Calculated properties

Crystal; Symmetry; Case; Functional; Remark; Result; experimental value
Hf4ZrC2N3; I4mm; -; r²SCAN; -; density of states within about 0.2 eV of the Fermi level 0.235 states/eV per atom; -
Rh5CuAl6; Immm; (001) surface, 19.1 Å film; r²SCAN; -; density of states within about 0.2 eV of the Fermi level 0.323 states/eV per atom; -
PoSe3(001); Im-3m; slab thickness = 14.7 Å; r²SCAN; -; density of states within about 0.2 eV of the Fermi level 0.563 states/eV per atom; -
TaVCrC2; R3m; -; HISS; -; density of states within about 0.2 eV of the Fermi level 0.525 states/eV per atom; -
TiRu2Si(110); Fm-3m; slab thickness = 10.5 Å; HISS; -; density of states within about 0.2 eV of the Fermi level 0.241 states/eV per atom; -
Sc2Au3Ag; P4mm; -; HSE; -; density of states within about 0.2 eV of the Fermi level 0.283 states/eV per atom; -
In3PAs2; P-3m1; -; r²SCAN; doubtful; density of states within about 0.2 eV of the Fermi level 0.481 states/eV per atom; -
CrMnAl2; P4mm; -; optB86b-vdW; -; "density of states within about 0.2 eV of the Fermi level 0.378 states/eV per atom; mean Fermi velocity 2.852 10⁵ m/s"; -
TiIn3; I4/mmm; (100) surface, 4.2 Å film; HISS; doubtful; density of states within about 0.2 eV of the Fermi level 0.614 states/eV per atom; -
W6Ag; C2/m; -; OFR2; -; density of states within about 0.2 eV of the Fermi level 0.531 states/eV per atom; -
ScTeSe(010); Cmcm; slab thickness = 14.5 Å; GGA-PBEsol; -; density of states within about 0.2 eV of the Fermi level 0.695 states/eV per atom; -
NbIr; -; (001) film, about 10 Å thick, with Ta for the outermost Nb; HSE; -; density of states within about 0.2 eV of the Fermi level 0.597 states/eV per atom; -
Ba3Ca; P4/mmm; (110) surface, 13.5 Å film; GGA-PBEsol; -; density of states within about 0.2 eV of the Fermi level 1.530 states/eV per atom; -
ZrCo2Ni4; -; slab cut parallel to the (101) plane, roughly 11 angstroms thick, using the ordered phase's crystallographic axes, outermost nickel atoms replaced by gold; HSE; -; "density of states within about 0.2 eV of the Fermi level 0.368 states/eV per atom; spin polarisation near the Fermi level -7.72 %; largest spin moment on one atom 2.181 μB"; -
RhPt4(110); I4/m; slab thickness = 8.7 Å; r²SCAN; -; density of states within about 0.2 eV of the Fermi level 1.611 states/eV per atom; -
Mg4ScSe5(100); I4/mmm; slab thickness = 3.8 Å; r²SCAN; -; density of states within about 0.2 eV of the Fermi level 0.643 states/eV per atom; -
TiNb2Mo3; Amm2; (010) surface, 11.4 Å film; r²SCAN; -; density of states within about 0.2 eV of the Fermi level 1.043 states/eV per atom; -
Sc4InGeC2(11-20); P-6m2; slab thickness = 4.9 Å; HSE12+SOC; doubtful; density of states within about 0.2 eV of the Fermi level 0.168 states/eV per atom; -
HfZr2TiN4; P3m1; (11-20) surface, 4.6 Å film; r²SCAN; -; density of states within about 0.2 eV of the Fermi level 0.609 states/eV per atom; -
CaLaPdAu(110); F-43m; slab thickness = 5.1 Å; HSEsol+SOC; -; density of states within about 0.2 eV of the Fermi level 0.613 states/eV per atom; -
Cu2Al; Cmcm; (001) surface, 6.4 Å film; mBEEF; -; density of states within about 0.2 eV of the Fermi level 0.380 states/eV per atom; -
Ti2HfMoC4; C2/m; (010) surface, 4.6 Å film; GGA-PBEsol; -; density of states within about 0.2 eV of the Fermi level 0.485 states/eV per atom; -
HgAsP; P3m1; -; mBEEF; -; density of states within about 0.2 eV of the Fermi level 0.083 states/eV per atom; -
Sc3HfCu2(110); P4mm; slab thickness = 4.5 Å; MGGAC; -; "density of states within about 0.2 eV of the Fermi level 0.723 states/eV per atom; spin polarisation near the Fermi level 11.69 %; largest spin moment on one atom 0.115 μB"; -
CoPt; P4/nmm; -; HSE; doubtful: the run may have ended in a false, metastable or unconverged electronic or spin state; "density of states within about 0.2 eV of the Fermi level 0.489 states/eV per atom; spin polarisation near the Fermi level -53.08 %; largest spin moment on one atom 2.277 μB"; CoPt (CuAuI type, P4/mmm): ordered moment 1.6 μB (for Co, ordered)
Y2Hf2Ir3(10-11); R-3m; slab thickness = 7.8 Å; HSE; -; density of states within about 0.2 eV of the Fermi level 0.609 states/eV per atom; -
ordered ZrIn0.5Al0.5(100); I-4m2; slab thickness = 8.3 Å; TM; -; density of states within about 0.2 eV of the Fermi level 0.838 states/eV per atom; -
Ru5RhPt2(11-20); P3m1; slab thickness = 4.1 Å; r²SCAN; -; density of states within about 0.2 eV of the Fermi level 1.569 states/eV per atom; -
ordered Zr0.5Ti0.5Sb(001); P21; slab thickness = 11.0 Å; r²SCAN+SOC; -; density of states within about 0.2 eV of the Fermi level 0.557 states/eV per atom; -
Ti4AgAl5(110); P4/mmm; slab thickness = 4.0 Å; GGA-PBEsol; -; density of states within about 0.2 eV of the Fermi level 1.489 states/eV per atom; -
SrNi2Ge2(101); I4/mmm; slab thickness = 7.6 Å; HSE; -; density of states within about 0.2 eV of the Fermi level 0.423 states/eV per atom; -
HfRuPdGa; I-4m2; -; HSE; -; "density of states within about 0.2 eV of the Fermi level 0.208 states/eV per atom; mean Fermi velocity 8.626 10⁵ m/s"; -